Simulation summary

With r²SCAN+rVV10 with HSE06 band edges, we obtain for I4/mmm Rb2HgO2(001) on Fm-3m CaSe(100) a hole barrier from Rb₂HgO₂ into CaSe of -2.58 eV and an electron barrier from CaSe into Rb₂HgO₂ of -2.03 eV.
With r²SCAN+rVV10, we obtain for I41/a CaMoO4(001) on P-3m1 Ge2Sb2Te5(0001) a work of separation per unit area of 0.282 J m-2, a smallest cross-interface atomic separation of 3.21 Å and an interface dipole potential of 0.241 eV.